Q: What does a mean-field microkinetic model on RPBE//rev-vdW-DF2 (worse than guessing on published processes) give for thermally activated ALD of CoSi on cobalt/silicon-terminated CoSi(100) from the diazadiene complex [Co(iPr-dad)2], followed by SiCl4 and finally H2 (doses: 10 Pa for 2 s then 100 Pa for 10 s then 100 Pa for 10 s, with 5 s purges, iPr-dad: 1,4-diisopropyl-1,4-diazabutadiene) (remark: this model missed its lab check; growth from the precursor alone may be false; the model has no sink for the precursor's carbon, so any that stays limits growth; no growth of CoSi; that may be false, as this functional puts deposition too far uphill)?
A: The net GPC (Co, 400 °C) is 0.00 atoms/nm² and the net GPC (Si, 400 °C) is 0.00 atoms/nm².